Calculated properties

When the CoAl(110)/ZrO₂(110) (polar orthorhombic hafnia structure) interface is calculated with r²SCAN+rVV10 (remark: this method failed a lab check: a work of adhesion's change between two substrates), the separation work is 1.89 J/m2, the work of adhesion (limited to the metal's work of cohesion) is 1.89 J/m2 and the wetting angle is 107 deg.
Experimentally, Al on Al2O3 has a Schottky barrier for electrons of 1.92 eV (film, 298 K, evaporated oxide, counterelectrode interface, photoemission). We ran r²SCAN+rVV10 with HSE06 band edges on the Al(111)/Al₂O₃(011̄2) (corundum structure) interface and found that its n-type SBH is 3.14 eV.